First-principles data

Within WC, Nb7Ru(100) surface (I4/mmm, tetragonal) (11.4 Å thick film) (remark: doubtful) is found to have a density of states within about 0.2 eV of the Fermi level of 0.884 states/eV per atom.